Within DFT-r2SCAN, MgAu₂Ga₃ (space group Immm, #71) is found to have an Au 5d electron count per atom (filled states) of 9.6, a centre of gravity of the occupied Au 5d states with respect to the Fermi energy of -5.53 eV, a Ga 4s electron count per atom (filled states) of 1.3, a centre of gravity of the occupied Ga 4s states with respect to the Fermi energy of -6.40 eV, a Ga 4p electron count per atom (filled states) of 2.3 and a centre of gravity of the occupied Ga 4p states with respect to the Fermi energy of -3.89 eV.

Within DFT-r2SCAN, Ti₄Mo₂Ga₃C₃ (space group C2/c, #15) is found to have a Ti 3d electron count per atom (filled states) of 2.8, a centre of gravity of the occupied Ti 3d states with respect to the Fermi energy of -2.66 eV, a Mo 4d electron count per atom (filled states) of 5.1, a centre of gravity of the occupied Mo 4d states with respect to the Fermi energy of -3.40 eV, a Ga 4s electron count per atom (filled states) of 1.2 and a centre of gravity of the occupied Ga 4s states with respect to the Fermi energy of -6.39 eV.

Within DFT-r2SCAN, Ca₄Ag₃Sn (space group R3̄m, #166) is found to have an Ag 4d electron count per atom (filled states) of 9.9, a centre of gravity of the occupied Ag 4d states with respect to the Fermi energy of -5.02 eV, a Sn 5s electron count per atom (filled states) of 1.7, a centre of gravity of the occupied Sn 5s states with respect to the Fermi energy of -7.24 eV, a Sn 5p electron count per atom (filled states) of 4.2 and a centre of gravity of the occupied Sn 5p states with respect to the Fermi energy of -1.73 eV.

Within r2SCAN+rVV10, Cs2CaCl3F (space group Immm) is found to have a Cs 5p electron count per atom (filled states) of 6.0, a centroid of the occupied Cs 5p PDOS (E_VBM = 0) of -5.69 eV, a Cl 3p electron count per atom (filled states) of 5.8, a centroid of the occupied Cl 3p PDOS (E_VBM = 0) of -0.59 eV, a F 2p electron count per atom (filled states) of 5.8 and a centroid of the occupied F 2p PDOS (E_VBM = 0) of -1.69 eV.

PdCu₄Ga (space group P3̄m1, #164) was studied in DFT-r2SCAN, where its Pd 4d electron count per atom (filled states) equals 9.4, its centre of gravity of the occupied Pd 4d states with respect to the Fermi energy equals -3.42 eV, its Cu 3d electron count per atom (filled states) equals 9.8, its centre of gravity of the occupied Cu 3d states with respect to the Fermi energy equals -3.03 eV, its Ga 4s electron count per atom (filled states) equals 1.3 and its centre of gravity of the occupied Ga 4s states with respect to the Fermi energy equals -7.35 eV.

Within DFT-r2SCAN, Chevrel-phase BaMo₆S₈ is found to have a Ba 5p electron count per atom (filled states) of 6.0, a centre of gravity of the occupied Ba 5p states with respect to the Fermi energy of -13.06 eV, a Mo 4d electron count per atom (filled states) of 5.1, a centre of gravity of the occupied Mo 4d states with respect to the Fermi energy of -2.63 eV, a S 3p electron count per atom (filled states) of 4.6 and a centre of gravity of the occupied S 3p states with respect to the Fermi energy of -3.69 eV.

Rb₂NaNbTe₄ (space group I4̄2m, #121) was studied in r2SCAN+rVV10, where its Rb 4p electron count per atom (filled states) equals 6.0, its centroid of the occupied Rb 4p PDOS (E_VBM = 0) equals -11.07 eV, its Nb 4d electron count per atom (filled states) equals 4.0, its centroid of the occupied Nb 4d PDOS (E_VBM = 0) equals -1.96 eV, its Te 5s electron count per atom (filled states) equals 1.8 and its centroid of the occupied Te 5s PDOS (E_VBM = 0) equals -9.92 eV.

Hf₄GaBi (space group I422, #97) was studied in DFT-r2SCAN, where its Hf 5d electron count per atom (filled states) equals 3.1, its centre of gravity of the occupied Hf 5d states with respect to the Fermi energy equals -1.61 eV, its Ga 4s electron count per atom (filled states) equals 1.1, its centre of gravity of the occupied Ga 4s states with respect to the Fermi energy equals -6.60 eV, its Ga 4p electron count per atom (filled states) equals 2.6 and its centre of gravity of the occupied Ga 4p states with respect to the Fermi energy equals -2.79 eV.